Calculated properties

r2SCAN gives triclinic Bi₆Ti₃WO₁₈ in P1, no. 1 a number of electrons in occupied 6s states per Bi atom of 1.8, a Bi 6s-band center vs. VBM (occupied states) of -8.00 eV, a number of electrons in occupied 6p states per Bi atom of 1.3, a Bi 6p-band center vs. VBM (occupied states) of -3.52 eV, a number of electrons in occupied 3d states per Ti atom of 2.0 and a Ti 3d-band center vs. VBM (occupied states) of -3.07 eV.
r2SCAN predicts that trigonal SrInIrO₆ in P3̄1c, no. 163 has a number of electrons in occupied 5s states per In atom of 0.5, an occupied In 5s band center relative to the Fermi level of -4.86 eV, a number of electrons in occupied 5p states per In atom of 0.6, an occupied In 5p band center relative to the Fermi level of -3.71 eV, a number of electrons in occupied 5d states per Ir atom of 5.8 and an occupied Ir 5d band center relative to the Fermi level of -5.57 eV.
r2SCAN gives tetragonal Y₅Ir₂Ga in I4/mcm, no. 140 a number of electrons in occupied 4p states per Ga atom of 2.7 and an occupied Ga 4p band center relative to the Fermi level of -1.54 eV.
r2SCAN predicts that tetragonal Pt₉Cu₂Ag in P4/mmm, no. 123 has a number of electrons in occupied 5d states per Pt atom of 9.0, an occupied Pt 5d band center relative to the Fermi level of -3.30 eV, a number of electrons in occupied 3d states per Cu atom of 9.7, an occupied Cu 3d band center relative to the Fermi level of -2.29 eV, a number of electrons in occupied 4d states per Ag atom of 9.8 and an occupied Ag 4d band center relative to the Fermi level of -4.54 eV.
r2SCAN predicts that tetragonal ScPdCuSi₂ in I4̄m2, no. 119 has a number of electrons in occupied 3p states per Si atom of 3.2 and an occupied Si 3p band center relative to the Fermi level of -3.82 eV.
r²SCAN+rVV10 gives tetragonal Cs₂OsO₂Cl₄ in I4/mmm, no. 139 a number of electrons in occupied 5p states per Cs atom of 6.0, a Cs 5p-band center vs. VBM (occupied states) of -6.79 eV, a number of electrons in occupied 5d states per Os atom of 5.4, an Os 5d-band center vs. VBM (occupied states) of -4.33 eV, a number of electrons in occupied 2p states per O atom of 4.6 and an O 2p-band center vs. VBM (occupied states) of -3.34 eV.
r2SCAN predicts that tetragonal Mg₂Pt₅ZnB₂ in P4/mbm, no. 127 has a number of electrons in occupied 5d states per Pt atom of 9.0, an occupied Pt 5d band center relative to the Fermi level of -4.42 eV, a number of electrons in occupied 3d states per Zn atom of 9.9, an occupied Zn 3d band center relative to the Fermi level of -7.81 eV, a number of electrons in occupied 2p states per B atom of 2.7 and an occupied B 2p band center relative to the Fermi level of -5.70 eV.
r2SCAN gives orthorhombic Ag₃GaAl₂ in Pmmn, no. 59 a number of electrons in occupied 4d states per Ag atom of 9.8, an occupied Ag 4d band center relative to the Fermi level of -5.69 eV, a number of electrons in occupied 4s states per Ga atom of 1.3, an occupied Ga 4s band center relative to the Fermi level of -6.27 eV, a number of electrons in occupied 4p states per Ga atom of 2.4 and an occupied Ga 4p band center relative to the Fermi level of -4.09 eV.
r2SCAN predicts that Li6AsS5I in Cc has a number of electrons in occupied 4s states per As atom of 1.4, an As 4s-band center vs. VBM (occupied states) of -12.56 eV, a number of electrons in occupied 4p states per As atom of 2.7, a number of electrons in occupied 3p states per S atom of 5.0, a S 3p-band center vs. VBM (occupied states) of -1.39 eV and a number of electrons in occupied 5p states per I atom of 5.6.
r2SCAN predicts that trigonal Rh₂Ir₂Pt in P3̄m1, no. 164 has a number of electrons in occupied 4d states per Rh atom of 8.2, an occupied Rh 4d band center relative to the Fermi level of -3.07 eV, a number of electrons in occupied 5d states per Ir atom of 7.8, an occupied Ir 5d band center relative to the Fermi level of -4.08 eV, a number of electrons in occupied 5d states per Pt atom of 8.9 and an occupied Pt 5d band center relative to the Fermi level of -3.84 eV.
r2SCAN predicts that orthorhombic ScIrSi in Pnma, no. 62 has a number of electrons in occupied 3d states per Sc atom of 1.9, an occupied Sc 3d band center relative to the Fermi level of -2.46 eV, a number of electrons in occupied 5d states per Ir atom of 8.1, an occupied Ir 5d band center relative to the Fermi level of -3.50 eV, a number of electrons in occupied 3p states per Si atom of 3.0 and an occupied Si 3p band center relative to the Fermi level of -3.98 eV.
r2SCAN predicts that tetragonal YNiIrSi₂ in I4̄m2, no. 119 has a number of electrons in occupied 3p states per Si atom of 3.0 and an occupied Si 3p band center relative to the Fermi level of -4.23 eV.
r2SCAN gives orthorhombic NbVSi in Pnma, no. 62 a number of electrons in occupied 4d states per Nb atom of 4.4, an occupied Nb 4d band center relative to the Fermi level of -2.57 eV, a number of electrons in occupied 3d states per V atom of 4.0, an occupied V 3d band center relative to the Fermi level of -1.85 eV, a number of electrons in occupied 3p states per Si atom of 2.9 and an occupied Si 3p band center relative to the Fermi level of -3.63 eV.
r2SCAN gives monoclinic Ba₂Sn₃Ge₂ in C2/m, no. 12 a number of electrons in occupied 4s states per Ge atom of 1.5, an occupied Ge 4s band center relative to the Fermi level of -8.66 eV, a number of electrons in occupied 4p states per Ge atom of 3.1 and an occupied Ge 4p band center relative to the Fermi level of -3.06 eV.
r2SCAN gives tetragonal Ca₄Al₆CrO₁₆ in I4̄, no. 82 a number of electrons in occupied 3p states per Al atom of 0.7, an Al 3p-band center vs. VBM (occupied states) of -2.61 eV, a number of electrons in occupied 3d states per Cr atom of 3.9, a Cr 3d-band center vs. VBM (occupied states) of -3.71 eV, a number of electrons in occupied 2p states per O atom of 5.2 and an O 2p-band center vs. VBM (occupied states) of -1.76 eV.
r²SCAN+rVV10 predicts that orthorhombic CsAgPuSe₃ in Cmcm, no. 63 has a number of electrons in occupied 5p states per Cs atom of 6.0, a Cs 5p-band center vs. VBM (occupied states) of -8.19 eV, a number of electrons in occupied 4d states per Ag atom of 9.7, an Ag 4d-band center vs. VBM (occupied states) of -3.92 eV, a number of electrons in occupied 6d states per Pu atom of 2.4 and a number of electrons in occupied 5f states per Pu atom of 5.1.
r2SCAN predicts that rhombohedral Au₆Zn₇ in R3̄m, no. 166 has a number of electrons in occupied 5d states per Au atom of 9.8, an occupied Au 5d band center relative to the Fermi level of -4.72 eV, a number of electrons in occupied 3d states per Zn atom of 10 and an occupied Zn 3d band center relative to the Fermi level of -7.92 eV.
r2SCAN gives tetragonal Ba₂IrPdGe in P4/nmm, no. 129 a number of electrons in occupied 5p states per Ba atom of 6.0, an occupied Ba 5p band center relative to the Fermi level of -13.96 eV, a number of electrons in occupied 5d states per Ir atom of 8.2, an occupied Ir 5d band center relative to the Fermi level of -3.10 eV, a number of electrons in occupied 4d states per Pd atom of 9.7 and an occupied Pd 4d band center relative to the Fermi level of -2.85 eV.
r2SCAN predicts that Sr2Ni2Ag in Immm has a number of electrons in occupied 3d states per Ni atom of 9.1, an occupied Ni 3d band center relative to the Fermi level of -1.28 eV, a number of electrons in occupied 4d states per Ag atom of 9.9 and an occupied Ag 4d band center relative to the Fermi level of -5.07 eV.
r2SCAN predicts that monoclinic Ac₂MnN₄ in P2₁/m, no. 11 has a number of electrons in occupied 2p states per N atom of 3.8 and an occupied N 2p band center relative to the Fermi level of -3.44 eV.
r²SCAN+rVV10 gives KLiSnBr6 in P-31c a number of electrons in occupied 3p states per K atom of 6.0, a K 3p-band center vs. VBM (occupied states) of -11.73 eV, a number of electrons in occupied 5s states per Sn atom of 1.2, a Sn 5s-band center vs. VBM (occupied states) of -7.12 eV, a number of electrons in occupied 5p states per Sn atom of 1.9 and a number of electrons in occupied 4p states per Br atom of 5.4.
r2SCAN gives monoclinic Mn₃CoAs₄ in P2/m, no. 10 a number of electrons in occupied 4p states per As atom of 3.9 and an occupied As 4p band center relative to the Fermi level of -3.75 eV.
r²SCAN+U predicts that K3CrO4 in Fmm2 has a number of electrons in occupied 3p states per K atom of 5.9, a K 3p-band center vs. VBM (occupied states) of -14.20 eV, a number of electrons in occupied 3d states per Cr atom of 3.9, a Cr 3d-band center vs. VBM (occupied states) of -4.86 eV, a number of electrons in occupied 2p states per O atom of 5.0 and an O 2p-band center vs. VBM (occupied states) of -3.76 eV.
r2SCAN predicts that trigonal Y₃Mg₂Ga in P3̄m1, no. 164 has a number of electrons in occupied 4d states per Y atom of 2.3, an occupied Y 4d band center relative to the Fermi level of -1.30 eV, a number of electrons in occupied 4s states per Ga atom of 1.3, an occupied Ga 4s band center relative to the Fermi level of -6.15 eV, a number of electrons in occupied 4p states per Ga atom of 2.7 and an occupied Ga 4p band center relative to the Fermi level of -1.73 eV.